DFT results

When LiPbBr3 (space group Pm-3m) is calculated with WC (remark: doubtful), the electron effective mass m* is 0.57 m_0.
When Ba2Mg4Cu2ZnCd (space group P4mm) is calculated with PET-OMat-S (machine-learned potential), the shear modulus (VRH average) is 12.83 GPa, the VRH Young's modulus is 34.08 GPa, the C11 is 42.40 GPa, the C12 is 27.57 GPa, the C13 is 27.79 GPa and the C33 is 47.79 GPa.
When ScInN2 (space group P3m1) is calculated with r2SCAN, the a-axis length is 3.593 Å, the lattice parameter c is 15.95 Å, the mass per unit volume is 5.246 g/cc, the average nearest-neighbor distance ⟨d_NN⟩ is 2.123 Å, the minimum first-shell coordination distance d_min of N is 2.079 Å and the longest N–X distance (X = first-shell neighbor) is 2.219 Å.
We ran r2SCAN on minium (trilead tetraoxide) (biaxial ε_∥ = +2%, (100) plane) and found that its electron effective mass m* is 0.40 m_0.
We ran PET-MAD-S 1.6+D3(BJ) (machine-learned potential) on C7Cl5N (space group Pc) and found that its wavenumber of the lowest-lying optical phonon at the Brillouin zone centre (negative if imaginary) is 15.72 cm-1.
We ran optPBE-vdW on Al3Cu4 (space group I4/mmm) (uniaxial strain ε = -0.5% along [001]) and found that its DOS within ~0.2 eV of E_F is 0.199 states/eV per atom.
When TbInS2 (space group R-3m) is calculated with MACE-MPA-0 (machine-learned potential), the wavenumber of the lowest-lying optical phonon at the Brillouin zone centre (negative if imaginary) is 34.40 cm-1.
When N-Nb2O5 (space group C2/m) (-2.4% biaxial strain in the (001) plane) is calculated with r2SCAN (remark: doubtful: the cell isn't fully relaxed), the E(ε) − E(0) is 20.25 meV atom⁻¹ and the mean biaxial stress (tension positive) is -9.538 GPa.
We ran PBEsol on Mg2SnSiN4 (space group I-4) and found that its computed E_g is 2.1 eV.
When WTeO6 (space group Cmmm) (biaxial ε_∥ = -0.8%, (100) plane) is calculated with PBE0@PBE, the computed lowest direct band-gap energy E_dir is 3.705 eV.
We ran LDA on NpAsTe (space group P4/nmm) and found that its DOS within ~0.2 eV of E_F is 2.890 states/eV per atom, its DOS spin polarization near E_F is 92.37 % and its maximum local spin moment is 3.333 Bohr magnetons.
When Mn2Rh5Cu (space group I4/mmm) (at 4 GPa) is calculated with PBEsol (remark: not the ground state), the a-axis length is 5.283 Å, the lattice parameter c is 7.325 Å, the mass per unit volume is 11.18 g/cc, the average nearest-neighbor distance ⟨d_NN⟩ is 2.616 Å, the minimum first-shell coordination distance d_min of Cu is 2.616 Å and the longest Cu–X distance (X = first-shell neighbor) is 2.641 Å.
We ran HSE06 on Pt7Pd (space group Fm-3m) (biaxial ε_∥ = +0.75%, (001) plane) and found that its computed E_g is 0.0 eV.
We ran HSE06 on Cs2NaInCl6 (cesium sodium indium chloride) (space group Fm-3m) and found that its electron effective mass m* is 0.44 m_0.
When C10H14FeN4O12 (space group P-1) (P = 4 GPa) is calculated with PBEsol+SOC, the maximum local spin moment is 3.668 Bohr magnetons and the maximum absolute m_orb over all atomic sites is 0.093 Bohr magnetons.
When K4CuP2 (space group R-3m) is calculated with r2SCAN, the DOS within ~0.2 eV of E_F is 0.430 states/eV per atom, the DOS spin polarization near E_F is -96.89 % and the maximum local spin moment is 0.173 Bohr magnetons.
We ran r2SCAN on Hg5S3Se2 (space group Cm) and found that its computed E_g is 0.0 eV.
When Hg3Zn2S5 (space group I-4m2) is calculated with MS-PBEl, the harmonic average of the effective mass of holes over crystal directions is 0.174 m_0.
When AgAuB2S4 (space group I-4) is calculated with vdW-DF-cx, the electron effective mass m* is 0.38 m_0.
We ran PET-MAD-S 1.6 (machine-learned potential) on CaTcF6 (space group R-3) (biaxial ε_∥ = -3%, (0001) plane) (remark: doubtful: the cell's symmetry or starting geometry may have kept it from a lower structure) and found that its atomic volume is 18 Å³ per atom.
We ran r2SCAN on K2ZrF6 (dipotassium hexafluorozirconate) (space group P-62m) and found that its shear modulus (VRH average) is 28.17 GPa, its VRH Young's modulus is 72.90 GPa, its C11 is 98.26 GPa, its C12 is 45.92 GPa and its C13 is 25.96 GPa.
We ran PET-OMAD-S (machine-learned potential) on CuAgZnBr4 (space group P1) (P1 ordering, 67% unlike pairs) and found that its bulk modulus K is 21 GPa.
We ran optPBE-vdW on La3RuSn (space group Pm-3m) and found that its wavenumber of the lowest-lying optical phonon at the Brillouin zone centre (negative if imaginary) is 36.89 cm-1.
When CuSeO3 (space group P21/m) is calculated with PBEsol, the mass per unit volume is 5.638 g/cc, the average nearest-neighbor distance ⟨d_NN⟩ is 1.874 Å, the a-axis length is 5.063 Å, the lattice parameter b is 7.360 Å, the lattice parameter c is 6.100 Å and the angle β between the conventional lattice vectors a and c is 99.12 deg.